DFT results

LiBa₂RuO₆ (space group Fm3̄m) | DFT (r2SCAN) | net spin moment 0.10 Bohr magnetons per atom